Compound & Space group & System & Theory & Remark & Result \\
\hline
amorphous In-Ga-Zn oxide (In:Ga:Zn = 1:1:2) & - & O atom (neighbours Ga at 1.91 Å (which has 4 O), Zn at 1.98 Å (4 O), Zn at 2.11 Å (4 O), In at 2.45 Å (6 O), Zn at 2.45 Å (4 O)), defect-free, quenched sample 3, rearranged to a lower form, 1 eV broadening, energy scale calibrated to ZnO's measured peak & LAK with a full core hole on r2SCAN geometries & such values missed their lab check; a learned potential made the glass & onset of the O K-edge absorption (where the cross-section reaches 0.25 Mb) 532.20 eV; centroid of the O K-edge absorption (over 528 to 548 eV) 538.15 eV; peak energy of the O K-edge absorption (1st of 3 peaks) 533.3 eV; peak energy of the O K-edge absorption (2nd of 3 peaks) 536.0 eV; peak energy of the O K-edge absorption (3rd of 3 peaks) 546.8 eV \\
a-InGaZnO (In:Ga:Zn = 2:1:3) & - & In atom (bonded to 6 O; 3.97 Å from the defect) at an O vacancy holding one H (charge -1; as H on metal; the missing O was bonded to 1 In and 2 Zn; nearest metals Zn at 1.9 Å, Zn at 2.2 Å, In at 2.4 Å, In at 2.8 Å and Zn at 3.1 Å) & HSE06 on r2SCAN geometries & such values missed their lab check, which had only other elements; a learned potential made the glass; it may ionize in a larger cell; metals trap two of the electrons, and in HSE06 such forms are almost never as stable as charge +1 & quadrupole coupling C_Q of ¹¹⁵In 211 MHz \\
CoSi2 (cobalt disilicide) & Fm-3m & isolated 0.61 nm thick (111) slab, slab of 6 atomic layers cleaved to leave Si 0.77 Å above the underlying Co plane on each face, upper face carrying an ordered array of 8.2 F adatoms per nm² & DFT (r2SCAN) & not checked against measurements & adsorption energy per F atom (against ½ F2, negative if bound, without zero-point energy) -3.86 eV \\
fluorite calcium difluoride & - & boron substituting for calcium & DD-RSH-CAM & this method missed its lab check on levels & zero phonon line (hole capture at charge -2) 11.37 eV; relaxation energy (hole capture at charge -2) 2.08 eV; mean phonon energy (hole capture at charge -2) 81 meV; lower bound on the Huang Rhys factor (hole capture at charge -2) 25.5; classical barrier to nonradiative capture (hole capture at charge -2) 10.39 eV; emission peak if radiative (hole capture at charge -2) 9.29 eV \\
diamond cubic Si & Fd-3m & Mn on Si's site, charge 0, spin 3/2, about C3v symmetry, nucleus: Si with 4 Si at 2.36 to 2.37 Å, 5.94 Å from the atom with the most spin, mean of 6 alike & PBEsol on HSE06 geometries & may be spin-contaminated & net spin on the atom (in its Voronoi cell) -0.014 electrons \\
4H-carborundum & - & cobalt substituting for silicon, at the h site of Si, total magnetic moment 3 μ_B for q = 0 and 4 μ_B for q = -1, metastable configuration for q = 0 & DFT (r2SCAN) & the spin is unsure; a lower electronic state was found; such values missed their lab check & emission width at 0 K (electron capture at charge 0) 0.36 eV; emission width at 0 K (hole capture at charge -1) 0.30 eV \\
wurtzite AlN with Sc on 33.3% of the cation sites & - & stress-free, one quasi-random Al32Sc16N48 cell, single domain & r2SCAN+rVV10 & - & clamped-ion piezoelectric constant e33 -0.51 C/m²; internal-strain part of the piezoelectric constant e33 3.03 C/m²; clamped-ion elastic constant C33 363 GPa \\
α-cristobalite SiO2(101) with single silanols (one OH per surface Si) at 4.9 per nm² & - & reaction O-WCl4* + AlMe3 → O-WMeCl3* + AlMe2Cl (ligand swap with a co-reactant; following O-H* + WCl5 → O-WCl4* + HCl; the grafted W is bonded to one O and one OH of the surface), lateral cell area of 1.63 nm² & HSE06-D3(BJ)//r2SCAN+rVV10 with a ωB97M-V cluster correction & not checked against measurements & activation barrier (from the adsorbed state) -0.03 eV; transition-state energy (relative to the separated reactants) -1.15 eV; reverse barrier (from the adsorbed products) 0.96 eV; overall barrier (largest rise from any state to a later one, desorption included) 1.37 eV \\
SiF2(CH3)2* → SiF(CH3)2* + F* on Ru(0001) & - & - & r2SCAN+rVV10//rev-vdW-DF2 & not checked against measurements & reaction energy (each species adsorbed separately) 0.17 eV \\
a-HfO2 with a surface OH coverage of 6.7 per nm² & - & reaction [C4H10O3P]H* + HfCp(NMe2)3 → [C4H10O3P]Hf(C5H5)(NMe2)2* + HNMe2 (HfCp(NMe2)3 = (cyclopentadienyl)tris(dimethylamido)hafnium) at a full inhibitor layer of butylphosphonic acid (bound by BuPO3H2 + OH* → PC4H10O3* + H2O; 3.3 per nm²), 1.19 nm² supercell, gas pressure 10 Pa & transition-state theory on HSE06-D3(BJ)//r2SCAN+rVV10 & not checked against measurements; from a constrained structure, not a true saddle; one patch of a glass that a learned potential made; the top may be a constrained point on the way into the layer; with estimated vibrations & log10 of the net rate per site in s⁻¹, ignoring competing reactions (150 °C) 0.3; log10 of the net rate per site in s⁻¹, ignoring competing reactions (250 °C) -1.2; log10 of the net rate per site in s⁻¹, ignoring competing reactions (350 °C) -2.1 \\
freestanding (10-10)-oriented film of wurtzite GaN (P63mc, 6 cation layers thick) & - & 2 adsorbed HCl per face in a 2×1 cell (33 Å²) & one-shot HSE06 on r2SCAN+rVV10 orbitals and geometries & not checked against measurements; sensitive to the arrangement of H & change in ionisation energy from the bare film (from the bulk band edge, mean of both faces) 1.60 eV \\
rutile MgF2 & P42/mnm & S on F's site, in the growth that favours it most, with chemical potentials relative to the elements of 0 eV for S and -4.09 eV for F & r2SCAN with HSE06 band edges & an unsure finite-size correction; not checked against measurements & formation energy with Fermi level at valence band top (charge +4) -5.61 eV; formation energy with Fermi level at valence band top (charge +3) -4.83 eV; formation energy with Fermi level at valence band top (charge +2) -2.42 eV \\
gas-phase oxidative addition Rh(C2H4)Cp + CH3CH2I → Rh(C2H4)(C2H5)CpI & - & - & r2SCAN-D4//ωB97X-D3(BJ) & the same calculation in ωB97M-V missed its lab check on transition metals' reaction enthalpies & reaction enthalpy at 298 K -164.8 kJ/mol \\
scandium-doped tetragonal ZrO2 (space group P42/nmc) with Sc on 6.25% of its cation sites and compensating vacancies on 1.56% of its O sites & - & Zr30Sc2O63 SQS supercell, one configuration, matched to the polar phase's (001) plane at -1% biaxial strain, own lowest-energy orientation & DFT-PBEsol & not checked against measurements & mean optical permittivity 5.52 \\
shorted capacitor of wurtzite Al0.67Sc0.33N (0001) on Ti-ended TiN(111) and under Ru(0001) & - & 8 cation planes thick, ordered alloy with zigzag chains of the rarer cation, rock-salt TiN and hcp Ru strained to fit the film, abrupt single-domain model, polarized toward the top interface, at the interface that the polarization points away from & r2SCAN+rVV10 & not checked against measurements; the bottom electrode is strained by up to 5.6% & distance from the film's outermost cations to the electrode's first plane 2.46 Å; buckling of the electrode's first plane 0.08 Å; Bader charge of the nearer half of the electrode 5.92 e/nm²; mean Bader charge of the film's outermost N -2.18 e; greatest height of the film's N beyond its outermost cations 0.85 Å \\
a-InGaZnO4 at a low density of 4.75 g/cm³ & - & O atom (bonded to 1 In and 2 Ga; 2.81 Å from the defect) at interstitial H (charge +1; as a hydroxyl; nearest metals Zn at 2.6 Å, In at 2.6 Å, In at 2.7 Å, Ga at 3.3 Å and Ga at 3.6 Å) & HSE06 on r2SCAN geometries & such values missed their lab check; a learned potential made the glass; includes a lasting rearrangement of the glass & quadrupole coupling C_Q of ¹⁷O 5.16 MHz \\
gaseous In(SH)3 & - & - & PBE0-D3(BJ) & - & dipole moment 0.01 D; HOMO energy -7.64 eV; calculated HOMO-LUMO gap 5.81 eV; zero-point energy 72.1 kJ/mol; standard entropy at 298 K 375 J/(mol K); harmonic wavenumber of the strongest infrared band 369 cm-1 \\
the gas-phase dissociative ionization e⁻ + AlBr3(NHMe2) → AlBr2(NHMe2)⁺ + Br + 2 e⁻ & - & - & r2SCAN-D4//ωB97X-D3(BJ) & not checked against measurements & thermochemical threshold energy at 0 K 10.45 eV \\
La-for-Hf substitution in a metal-insulator-metal structure (W(001) electrodes, orthorhombic Hf0.5Zr0.5O2) & - & z = 2.4 Å from the electrode's outer plane, interface 1, 6 O coordination, 7.5×10¹³ cm⁻² & LAK & one site in one model; includes another atom's leaving its site & number of Bader electrons that the electrode gains from the defect -0.11; Bader charge of the La atom 1.97 e \\
4-layer stack of H-MoTe2 in AbA CaC BcB CbC stacking & - & registry given bottom first, anions in caps & r2SCAN+rVV10 & - & lattice constant (fixed at the lone layer's) 3.536 Å \\
molybdenite (molybdenum(IV) sulfide) & P6_3/mmc & complex of a missing sulfur atom and oxygen substituting for sulfur, 2H polytype, at the measured lattice, charge 0, atom: O with 3 Mo at 2.04 Å, part of the defect & r2SCAN ΔSCF & such values missed their lab check & core-level O 1s binding-energy shift (relative to O on S's site at charge 0) 0.04 eV; initial-state part of the O 1s shift (relative to O on S's site at charge 0) 0.01 eV; final-state (screening) part of the O 1s shift (relative to O on S's site at charge 0) 0.03 eV \\
Ta-on-Nb substitutional defect at the 180° ferroelectric domain wall parallel to (11-20) in R3c LiNbO3 & - & Y-wall geometry, charge state 0, defect at (0, 0, 0) in the paraelectric parent's rhombohedral setting, one defect per 82 Å² of wall area & r2SCAN+rVV10 & - & shortest bond of Ta (at its best place at the wall) 1.90 Å; Bader charge of Ta (at its best place at the wall) 3.04 e; shortest bond of Ta (in its preferred domain) 1.89 Å; Bader charge of Ta (in its preferred domain) 3.02 e \\
a-In-Ga-Zn-O (In:Ga:Zn = 5:1:3) containing an H_i defect & - & charge -1, H bonded to an O whose neighbours are Ga at 1.91 Å, Zn at 2.00 Å, Zn at 2.10 Å, next O at 1.32 Å from the H & DFT (r2SCAN) & a learned potential made the glass; this method's wavenumbers just missed their lab check & harmonic O-H stretch wavenumber 1496 cm-1; O-H bond length 1.102 Å; Bader charge of H 0.63 e \\
one O atom on free-standing monolayer 1H-MoS2 with O in place of one S of the upper face & - & - & RPBE-D3(0) on r2SCAN+rVV10 geometries & barely checked against measurements & binding energy (at its deepest site, against the free atom, positive if bound) 3.42 eV; energy relative to ½ O2 (at its deepest site) -0.54 eV; energy relative to an adatom on the pristine sheet (at its deepest site) -0.01 eV \\